Calculated properties

Q: What does r²SCAN+rVV10 give for the Sc6Al2O(311) surface (space group Fm-3m)?
A: The work function is 3.4 eV.

Task: estimate the DFT (PBEsol) result for the Y3P(10-10) surface (space group P63/mmc).
Answer: work function 3.4 eV

Q: What does r2SCAN meta-GGA give for the Zr3P(130) surface (space group Cmcm)?
A: The work function is 3.8 eV.

Task: estimate the DFT-LDA result for the (221) surface of HoCoNi2B2 (space group Cmmm) (no spin).
Answer: work function 4.2 eV

Task: estimate the r2SCAN meta-GGA result for the NbW9(1-12) surface (space group P-1).
Answer: work function 4.8 eV

Q: What does DFT-LDA give for the (041) surface of TmNi2RuBe2 (space group Cmmm) (no spin)?
A: The work function is 4.4 eV.

Task: estimate the r2SCAN meta-GGA result for the ZrNi2Be3(221) surface (space group Cmmm) (no spin).
Answer: work function 4.3 eV

Task: estimate the r2SCAN meta-GGA result for the ThNi4Al(041) surface (space group Cmmm) (no spin).
Answer: work function 3.8 eV

Task: estimate the r2SCAN meta-GGA result for the ThNi2RuBe2(221) surface (space group Cmmm) (no spin).
Answer: work function 3.9 eV

Task: estimate the r2SCAN meta-GGA result for the ErHf2Os3(103) surface (space group P4/mmm).
Answer: work function 4.3 eV

Task: estimate the r2SCAN meta-GGA result for the ZrTa2B6(11-26) surface (space group P6/mmm).
Answer: work function 4.1 eV

Task: estimate the r2SCAN meta-GGA result for the (010) surface of ZrNi2RuBe2 (space group Cmmm) (no spin).
Answer: work function 3.9 eV

Task: estimate the r2SCAN meta-GGA result for the Cr5B6(170) surface (space group Cmmm).
Answer: work function 5.1 eV

Task: estimate the r2SCAN meta-GGA result for the Pa2HfSiN2(10-12) surface (space group P63/mmc).
Answer: work function 3.1 eV

Q: What does r2SCAN meta-GGA give for the Er2MgIr3(110) surface (space group P4/mmm)?
A: The work function is 4.0 eV.

Task: estimate the r2SCAN meta-GGA result for the ScRh4Si2(110) surface (space group Pnma).
Answer: work function 4.2 eV